Calculated properties

Within DFT (r2SCAN), PtPdCuSn (I-4m2) is found to have an electronic density of states near the Fermi level (within about 0.4 eV) of 0.371 states/eV per atom.
Within HISS, Nb2TiSb (P42/mmc, #131) is found to have an electronic density of states near the Fermi level (within about 0.4 eV) of 0.756 states/eV per atom.
A neutral Al monovacancy in Al3CoMg2 (P63/mmc, #194) (36-atom supercell) was studied in r²SCAN+rVV10, where its electronic density of states near the Fermi level (within about 0.4 eV) equals 0.484 states/eV per atom.
Within TM, a neutral Pt monovacancy (12-fold site) in AlPt5Si (P4/mmm, #123) (28-atom supercell) is found to have an electronic density of states near the Fermi level (within about 0.4 eV) of 0.401 states/eV per atom.
Within TASK, MoVTaC2 (R3m, #160) is found to have an electronic density of states near the Fermi level (within about 0.4 eV) of 0.546 states/eV per atom.
Ni3Pt3Al2 (Fmmm) was studied in WC, where its electronic density of states near the Fermi level (within about 0.4 eV) equals 0.814 states/eV per atom, its spin polarization ratio near the Fermi energy equals -20.11 % and its largest atomic spin magnetic moment equals 0.391 Bohr magnetons.
BiZr2O2 (I4/mmm, #139) was studied in TM, where its electronic density of states near the Fermi level (within about 0.4 eV) equals 0.327 states/eV per atom.
A neutral Mo monovacancy (site 2 of 2) in VMo3Se8 (P-6m2, #187) (36-atom supercell) was studied in r²SCAN+rVV10, where its electronic density of states near the Fermi level (within about 0.4 eV) equals 0.306 states/eV per atom, its spin polarization ratio near the Fermi energy equals 1.42 % and its largest atomic spin magnetic moment equals 1.116 Bohr magnetons.
TaHfSe3Te (P3m1, #156) was studied in rVV10, where its electronic density of states near the Fermi level (within about 0.4 eV) equals 0.390 states/eV per atom.
Within r²SCAN+SOC, substitutional Se on the S site (site 2 of 2) in ordered Hf0.5Zr1.5S3 (C2/m, #12) (on 1 of 18 sublattice sites) (remark: doubtful: the cells may differ in a second way, such as a distortion that only some of them made, so their differences needn't come from the stated change) is found to have an electronic density of states near the Fermi level (within about 0.4 eV) of 0.338 states/eV per atom.
P substituting for O in RuO2 (Pa-3) (1 in 32) was studied in hybrid DFT (HSE06), where its electronic density of states near the Fermi level (within about 0.4 eV) equals 0.312 states/eV per atom.
Within HSEsol, a neutral Sn monovacancy (site 6 of 6) in Sn6Ge5Si (P3m1, #156) (36-atom supercell) is found to have an electronic density of states near the Fermi level (within about 0.4 eV) of 0.172 states/eV per atom.
A neutral H interstitial in Ti4MoSi3 (Cmmm) (32-atom cell) was studied in hybrid DFT (HSE06), where its electronic density of states near the Fermi level (within about 0.4 eV) equals 0.516 states/eV per atom.
Within HSE12s, a neutral Au monovacancy in Sn2Au2Pd (C2/c, #15) (30-atom supercell) is found to have an electronic density of states near the Fermi level (within about 0.4 eV) of 0.320 states/eV per atom.
Within DFT (PBEsol), C substituting for B in MoB3 (R-3m) (1 in 24) is found to have an electronic density of states near the Fermi level (within about 0.4 eV) of 0.157 states/eV per atom.
Substitutional Ge on the Al site (next to 6 Al and 6 Ti) in HfGa2-type Al2Ti (on 1 of 16 sublattice sites) was studied in mBEEF, where its electronic density of states near the Fermi level (within about 0.4 eV) equals 0.445 states/eV per atom.